* B2 PdAl: r2SCAN+rVV10 density of states within about 0.4 eV of the Fermi level 0.322 states/eV per atom
* TiGeTe$_{4}$, sheet: r2SCAN meta-GGA ionization energy 4.83 eV
* MgIrCoAl in F-43m, (110) surface, 16.8 Å film: HSE06 hybrid DFT (remark: doubtful: it includes the strain energy of another functional's geometry) surface energy 0.68 J/m²
* monoclinic LaY$_{5}$C$_{3}$Se$_{3}$ in Cm, no. 8: PET-OMat-S (machine-learned potential) bulk modulus 91 GPa